Calculated properties

Within r2SCAN, the lanthanum aluminum gallium nitride LaAl₂GaN₄ in Pmm2, #25 is found to have a volumetric mass density of 5.143 g/cc, an average nearest-neighbour interatomic distance of 1.980 Å, a lattice parameter along the a axis of 3.308 Å, a lattice parameter b of 6.872 Å, a c-axis lattice parameter of 4.525 Å and a ⟨d⟩ from the La site to its 4 NNs of 2.367 Å.
Na₄Rb₂KCsTe₄ in I4mm, #107 was studied in r2SCAN, where its volumetric mass density equals 3.462 g/cc, its average nearest-neighbour interatomic distance equals 3.329 Å, its lattice parameter along the a axis equals 7.347 Å, its c-axis lattice parameter equals 16.80 Å and its ⟨d⟩ from the Na site to its 4 NNs equals 3.146 Å.
Within HSE06, MnSrCs₂I₅Br in I4mm, #107 is found to have a volumetric mass density of 4.177 g/cc, an average nearest-neighbour interatomic distance of 3.135 Å, a lattice parameter along the a axis of 8.712 Å, a c-axis lattice parameter of 11.76 Å, an avg. distance from Br to its 2 NNs of 2.831 Å and an avg. distance from I to its 2 NNs of 3.076 Å.
Within HSE06+D3, Hf2Cl4I3Br in P1 is found to have a volumetric mass density of 4.450 g/cc, an average nearest-neighbour interatomic distance of 2.528 Å, a lattice parameter along the a axis of 6.231 Å, a lattice parameter b of 6.614 Å, a c-axis lattice parameter of 8.830 Å and a nearest-neighbor distance averaged over Br atoms of 2.453 Å.
intermetallic OsPt₂ in P3̄m1, #164 was studied in PBEsol, where its volumetric mass density equals 21.97 g/cc, its average nearest-neighbour interatomic distance equals 2.696 Å, its lattice parameter along the a axis equals 2.749 Å, its c-axis lattice parameter equals 6.705 Å and its ⟨d⟩ from the Os site to its 12 NNs equals 2.722 Å.
Within r2SCAN, the sodium indium gallium oxide Na₃In₂GaO₆ in C2/m, #12 is found to have a volumetric mass density of 5.385 g/cc, an average nearest-neighbour interatomic distance of 2.176 Å, a lattice parameter along the a axis of 5.406 Å, a lattice parameter b of 9.364 Å, a c-axis lattice parameter of 5.657 Å and a conventional unit-cell parameter β of 90.01 deg.
the gallium oxide Ga₂O₃ in Pnnm, #58 was studied in r2SCAN, where its volumetric mass density equals 4.315 g/cc, its average nearest-neighbour interatomic distance equals 1.797 Å, its lattice parameter along the a axis equals 4.631 Å, its lattice parameter b equals 9.966 Å, its c-axis lattice parameter equals 3.126 Å and its ⟨d⟩ from the Ga site to its 4 NNs equals 1.846 Å. Experimentally, Ga2O3 (hexagonal) has a density of 6440 kg/m³.
the lanthanum yttrium vanadium oxide LaYV₂O₈ in I4̄m2, #119 was studied in r2SCAN, where its volumetric mass density equals 4.445 g/cc, its average nearest-neighbour interatomic distance equals 1.823 Å, its lattice parameter along the a axis equals 7.303 Å, its c-axis lattice parameter equals 6.413 Å, its avg. distance from La to its 8 NNs equals 2.478 Å and its avg. distance from Y to its 8 NNs equals 2.406 Å.
intermetallic MnRhPtZn in F4̄3m, #216 was studied in r2SCAN, where its volumetric mass density equals 12.40 g/cc, its average nearest-neighbour interatomic distance equals 2.630 Å, its lattice parameter along the a axis equals 6.074 Å and its ⟨d⟩ from the Zn site to its 8 NNs equals 2.630 Å.
Within r2SCAN, the magnesium zirconium gold germanide Mg₂ZrAu₄Ge in P4/mmm, #123 is found to have a volumetric mass density of 11.32 g/cc, an average nearest-neighbour interatomic distance of 2.881 Å, a lattice parameter along the a axis of 4.506 Å, a c-axis lattice parameter of 7.231 Å and a ⟨d⟩ from the Au site to its 14 NNs of 3.077 Å.
Within PBEsol, intermetallic TaCoRh₂ in P4/mmm, #123 is found to have a volumetric mass density of 13.80 g/cc, an average nearest-neighbour interatomic distance of 2.662 Å, a lattice parameter along the a axis of 3.784 Å, a c-axis lattice parameter of 3.745 Å and a ⟨d⟩ from the Co site to its 12 NNs of 2.667 Å.
Within r2SCAN, Mg₂KBO₃Br₂ in R32, #155 is found to have a volumetric mass density of 2.443 g/cc, an average nearest-neighbour interatomic distance of 1.969 Å, a lattice parameter along the a axis of 4.957 Å, a c-axis lattice parameter of 29.35 Å and an avg. distance from Mg to its 3 NNs of 1.949 Å.
Within HSE06, Cd₂Li₂BrCl₅ in P1, #1 is found to have a volumetric mass density of 3.635 g/cc, an average nearest-neighbour interatomic distance of 2.541 Å, a lattice parameter along the a axis of 6.585 Å, a lattice parameter b of 6.601 Å, a c-axis lattice parameter of 7.091 Å and a ⟨d⟩ from the Cd site to its 6 NNs of 2.678 Å.
SnCdAu₂SeTe₃ in Cm, #8 was studied in PBEsol, where its volumetric mass density equals 7.273 g/cc, its average nearest-neighbour interatomic distance equals 2.640 Å, its lattice parameter along the a axis equals 8.924 Å, its lattice parameter b equals 8.943 Å, its c-axis lattice parameter equals 7.625 Å and its conventional unit-cell parameter β equals 125.4 deg.
Within r2SCAN+D3(BJ), P₂Te₂S in R3̄m, #166 is found to have a volumetric mass density of 5.015 g/cc, an average nearest-neighbour interatomic distance of 2.641 Å, a lattice parameter along the a axis of 3.757 Å, a c-axis lattice parameter of 28.38 Å and a ⟨d⟩ from the P site to its 6 NNs of 2.646 Å.
Within r2SCAN, Ba₂SbBr in R3̄m, #166 is found to have a volumetric mass density of 4.627 g/cc, an average nearest-neighbour interatomic distance of 3.462 Å, a lattice parameter along the a axis of 5.025 Å, a c-axis lattice parameter of 23.45 Å and a ⟨d⟩ from the Ba site to its 6 NNs of 3.500 Å.
the gallium scandium indium nitride GaScInN₃ in Imm2, #44 was studied in HSE06, where its volumetric mass density equals 6.739 g/cc, its average nearest-neighbour interatomic distance equals 2.165 Å, its lattice parameter along the a axis equals 3.145 Å, its lattice parameter b equals 4.540 Å, its c-axis lattice parameter equals 9.372 Å and its ⟨d⟩ from the Ga site to its 6 NNs equals 2.186 Å.
Within r2SCAN, Au2AgZn in P4/mmm is found to have a volumetric mass density of 14.27 g/cc and an average nearest-neighbour interatomic distance of 2.755 Å.
Within r2SCAN, intermetallic SrMg₂PtZn in I4mm, #107 is found to have a volumetric mass density of 5.765 g/cc, an average nearest-neighbour interatomic distance of 2.755 Å, a lattice parameter along the a axis of 4.361 Å, a c-axis lattice parameter of 12.02 Å and a ⟨d⟩ from the Zn site to its 5 NNs of 2.819 Å.
Within r2SCAN, the hafnium zirconium carbide Hf₅ZrC₂ in C2/m, #12 is found to have a volumetric mass density of 11.36 g/cc, an average nearest-neighbour interatomic distance of 2.262 Å, a lattice parameter along the a axis of 5.624 Å, a lattice parameter b of 9.802 Å, a c-axis lattice parameter of 5.624 Å and a conventional unit-cell parameter β of 108.1 deg.
Within r2SCAN, intermetallic BaAu in P6₃/mmc, #194 is found to have a volumetric mass density of 6.674 g/cc, an average nearest-neighbour interatomic distance of 3.119 Å, a lattice parameter along the a axis of 4.875 Å, a c-axis lattice parameter of 16.16 Å and an avg. distance from Au to its 3 NNs of 2.815 Å.
Mg₂SiSe₄ in Fd3̄m, #227 was studied in r2SCAN, where its volumetric mass density equals 4.198 g/cc, its average nearest-neighbour interatomic distance equals 2.422 Å, its lattice parameter along the a axis equals 10.75 Å and its average distance from the Se site to the atoms in its nearest-neighbour shell equals 2.313 Å.
intermetallic NiLi in Pm3̄m, #221 was studied in r2SCAN, where its volumetric mass density equals 5.061 g/cc, its average nearest-neighbour interatomic distance equals 2.409 Å, its lattice parameter along the a axis equals 2.782 Å and its ⟨d⟩ from the Ni site to its 8 NNs equals 2.409 Å.
Na2SnAs2 in P-3m1 was studied in r2SCAN, where its volumetric mass density equals 4.340 g/cc, its average nearest-neighbour interatomic distance equals 2.825 Å, its lattice parameter along the a axis equals 4.258 Å, its c-axis lattice parameter equals 7.665 Å and its ⟨d⟩ from the Sn site to its 6 NNs equals 2.870 Å.